DFT results

formula & case & theory & remark & I$_{IR}$ per cell (E ⊥ surface) [km/mol] \\
\hline
H-terminated Si(100)-(2×1) (one H per dimer atom) & band of the rock of CH3 bonded to C (mixed with the rock of CH2 bonded to two C; rock of CH2 bonded to C and Si; the 3rd highest in wavenumber of 3 such; one mode per cell) at the reacting site after the step Si-H* + Si(nPr)Cl3 → Si-Si(nPr)Cl2* + HCl, cell area 1.2 nm² & rev-vdW-DF2 & not checked against measurements; the product may have lower forms & 1.4 \\
β-Si$_3$N$_4$(0001) functionalized with NH$_2$ at 6.0/nm² and NH at 6.0/nm² & band of the rock of CH3 bonded to Si (the 3rd highest in wavenumber of 3 such; 2 modes per cell) at the reacting site after the step N-H* + SiMe3Cl → N-SiMe2Cl* + CH4, cell area 1.5 nm² & DFT-PBEsol & not checked against measurements; the product may have lower forms & 1.8 \\
α-cristobalite SiO$_2$(101) surface with 4.9 single silanol groups per nm² & band of the skeletal bend at N bonded to two C and Si (mixed with the skeletal bend at Si bonded to two C, N and O; one mode per cell) at the reacting site after the step O-H* + SiMe2(NMe2)2 → O-SiMe2(NMe2)* + HNMe2, cell area 1.6 nm² & r2SCAN+rVV10 & not checked against measurements; the product may have lower forms; less sure, as it couples to atoms that were held & 42 \\
hydroxylated ($\bar{1}$11) face of monoclinic-phase HfO$_2$ with singly coordinated OH at 2.3 nm⁻² and bridging OH at 2.3 nm⁻² & band of the C-O stretch of CO bonded to Mo (the higher in wavenumber of 2 such; one mode per cell) at the reacting site after the step Mo(CO)6 → Mo(CO)5* + CO, cell area 1.3 nm² & rev-vdW-DF2 & not checked against measurements; the product may have lower forms & 160 \\